Calculated properties

ScSb3Se4Te2 (space group No. 6), 2D slab, 2 layers thick; HSE06+D3; energy of cleavage 0.32 J/m2
MgB4 (space group No. 62), Au_B (6-fold site), 1-in-32 replacement; HSE06 hybrid DFT (remark: doubtful: the k-mesh, or the interpolation on it, may be too coarse); calculated occupied-unoccupied gap 0.000 eV
Hf2GeAs3 (space group P-4m2), neutral Ge-on-As antisite (8-fold site), 24-atom cell; optB86b-vdW; N(E) within ~0.4 eV of EF 0.309 states/eV per atom
TiLi2O3 (space group No. 15), Va_O^× (site 1 of 2), 36-atom supercell; DFT-LDA (remark: doubtful: the moment doesn't fit the electron count, so bands are partly filled on this k-mesh); total spin moment per cell 1.06 Bohr magnetons; largest on-site spin moment 0.194 Bohr magnetons
MoW2ZrSe7S (space group No. 6); DFT-LDA (remark: doubtful: it includes the strain energy of another functional's geometry); enthalpy of mixing ΔH_mix from the Pmm2 end members ZrW2MoS8 and ZrW2MoSe8 6.749 meV/atom
MoTiSe4 (space group No. 12), 2D slab, 1-layer; HSE03; work function Φ 5.86 eV
BiPbSbO6 (space group No. 149); optB88-vdW; calculated Eg 0.60 eV
CuAg2SiS4 (space group No. 82), Sb_Si, 1-in-4 replacement; DFT (PBEsol); N(E) within ~0.4 eV of EF 0.506 states/eV per atom
K4Na2AsBi (space group P-6m2), S substituting for As, 1 in 4; SOGGA; calculated occupied-unoccupied gap 0.000 eV
Bi3Mg4Rb (space group No. 123); SG4; calculated maximum gap around the Fermi energy 0.275 eV; calculated occupied-unoccupied gap 0.275 eV
WSiGe (space group No. 153); PET-OMAD-S (machine-learned potential); ΔEf -0.16 eV per atom
CsMg3CdAs3 (space group Pmm2), neutral F interstitial, 32-atom cell, from the pure elements; HSE06 hybrid DFT (remark: doubtful: it includes the strain energy of another functional's geometry); energy of formation -2.84 eV
Zn2HgS2Se(11-20) surface (space group No. 160), 7.9-Å-thick slab; HSE06 hybrid DFT; ionization potential (IP) 6.25 eV
AlGa3P3Sb (space group No. 156), Ge_Ga (site 2 of 6), 1-in-18 replacement; HSE06 hybrid DFT (remark: doubtful: it includes the strain energy of another functional's geometry); substitution energy 1.40 eV
Zr3MgN (space group No. 221), Mg_Zr^×, 35-site supercell, all Δμ = 0 relative to the elemental phases; BEEF-vdW; energy of formation 0.94 eV
Sr2SeI2 (space group No. 12); PBEsol+D3; calculated Eg 2.78 eV